rock-salt MgO with 5 Be for Mg in 16 formula units, one quasi-random cell, stress-free, space group P1, pseudocubic axes a ≤ b ≤ c, single domain at 0 K and fixed strain
functional: PBEsol
remark: the same calculation in r2SCAN+rVV10 missed its lab check; r2SCAN+rVV10 misses the rise in permittivity seen in real (Be,Mg)O films
mean static relative permittivity: 11.4
static εr (E ∥ a): 12.7
static εr along b: 10.2
εc(0): 11.4

ZrO2 in the polar orthorhombic Pca2_1 structure with Y replacing 6.25% of the cations and O vacancies on 1.56% (compensating) and 1.56% (uncompensated) of the O sites, stress-free, one quasi-random Zr30Y2O62 cell
functional: HSE06
remark: not checked against measurements
tr(ε^S)/3 (static, relative): 25.5
ε∞ (mean): 4.77
static dielectric constant for E ∥ a (long axis), clamped cell: 21.0
ε22^S (static): 26.5
εc at fixed strain (static, polar axis): 29.1